First-principles data

According to r2SCAN+rVV10, yttrium tritelluride (YTe3) (Cmcm) has a bulk interlayer spacing of 12.87 Å and a minimum interatomic separation between neighbouring layers of 4.31 Å.
At the r2SCAN+rVV10 with HSE06 band edges level, interstitial In in indium(III) bromide (InBr3) (R-3) (in the growth regime where the defect forms most readily) (remark: further charges may be stable) shows an E_form (EF at midgap) of 0.39 eV.
At the r2SCAN with HSE06 band edges level, an Al substitutional on Sn in olivine-type Mg2SnS4 shows a no-phonon line energy for electron trapping by the defect in charge state 0 of 2.48 eV, a Franck–Condon relaxation energy on electron trapping by the 0 charge state of 0.71 eV, an average phonon energy ⟨ħω⟩ for electron trapping at a defect of charge 0 of 32 meV, a lower bound on the Huang–Rhys factor S for electron capture in charge state 0 of 22.1, a classical electron capture barrier for charge state 0 of 1.12 eV and an Eem (radiative e⁻ capture, initial charge 0) of 1.78 eV.
At the r2SCAN+rVV10 with HSE06 band edges level, S on Se's site in As2Se2S (C2/m) (site 4i at 0.27 0 0.33) shows a (0/2−) charge transition level above the VBM of 0.76 eV and a (0/2−) charge transition level below the CBM of 0.35 eV.
According to r2SCAN meta-GGA, the Al_Pd–Pd_Al double antisite in Pd2Al (Pnma) (charge: 0) has a ΔE for site exchange of a nearby atom pair of 1.74 eV.
At the r2SCAN meta-GGA level, the (010) surface of high-temperature clinoenstatite (MgSiO3) (C2/c) (ending in half a plane of O over Mg) shows an energy of occupied surface states above the valence band maximum of 0.66 eV, an offset of the empty surface band minimum below the bulk CBM of 0.21 eV and an azimuthally averaged tensile surface stress of 0.7 N/m.
According to r2SCAN meta-GGA, Ba4InNbO8(100) surface (Cmmm) (terminated by 2 O, with Ba4InNbO4 beneath, from the bulk band edges) has an electron affinity of 1.7 eV.
At the r2SCAN+rVV10 level, Mg2Cd3Se5(001) surface (I-4m2) (terminated by half a plane of Cd, with Se, Mg, Se, Cd, Se and Mg beneath, from the bulk band edges) shows an electron affinity of 4.2 eV.
According to r2SCAN+rVV10, the (10-11) surface of Sr3Te2S (P-3m1) (ending in half a plane of S over Sr) has an azimuthally averaged tensile surface stress of -0.2 N/m.
According to r2SCAN+rVV10, Ge2Sb2Se5(0001) surface (P-3m1) (Se-terminated, with Sb beneath) has a work of cleavage of 20.0 meV Å⁻² and an azimuthally averaged tensile surface stress of 0.1 N/m.
According to r2SCAN+U, Ba8V7O22(001) surface (C2/m) (Ba-terminated, with O beneath, from the bulk band edges) (remark: The ionisation energy lies outside the usual range, so it may be wrong) has a VBM depth below vacuum of 1.7 eV.
According to r2SCAN meta-GGA, a randomly mixed alloy of Ta1.5Zr1.5AlC2 (P63/mmc) has a V/N of 14 Å^3/atom.
At the DD-RSH-CAM level, a vacancy on the O sublattice in DyMoO4Cl (C2/m) (atomic position 4i: 0.46, 0, 0.2) (remark: further charges may be stable; 4f levels left out) shows a (2+/1+) charge transition level above the VBM of 2.70 eV, a (2+/1+) charge transition level below the CBM of 2.53 eV, a (1+/0) charge transition level above the VBM of 4.38 eV and a (1+/0) charge transition level below the CBM of 0.85 eV.
At the r2SCAN+rVV10 with HSE06 band edges level, a Be substitutional on B in Tl3BSe3 (P21/m) (in the growth regime where the defect forms most readily) shows a defect formation energy ΔHD,q (q = +1, EF = EV) of 1.30 eV, a defect formation energy ΔHD,q (q = 0, EF = EV) of 0.86 eV and a defect formation energy ΔHD,q (q = -1, EF = EV) of 0.87 eV.
According to r2SCAN+U, MnVSbO6(001) surface (Pbcn) (O-terminated, with O and O beneath, from the bulk band edges) has a VBM depth below vacuum of 6.3 eV.
According to r2SCAN meta-GGA, the (001) face of zirconium(IV) nitride (Zr3N4) (Pnma) (N-terminated, with N, Zr and Zr beneath, from the bulk band edges) has a VBM depth below vacuum of 5.6 eV.